DFT results

| compound | system | theory | remark | fraction of sites with thermodynamically stable charge state 0 [%] | fraction of sites with thermodynamically stable charge state +2 [%] |
|---|---|---|---|---|---|
| V_O in amorphous Al-Sn-Zn-O (Al:Sn:Zn = 1:2:4 at. ratio) | 12 sampled sites that can trap electrons, Fermi level at the conduction band minimum | DFT-HSE06 | a learned potential made the glass; not checked against measurements | 92 | 8 |
| V_O in amorphous In-Ga-Zn-O (In:Ga:Zn = 1:1:2 at. ratio) | 30 sampled sites that can trap electrons, Fermi level at the conduction band minimum | HSE06 (relaxed in HSE06) | a learned potential made the glass; not checked against measurements | 57 | 43 |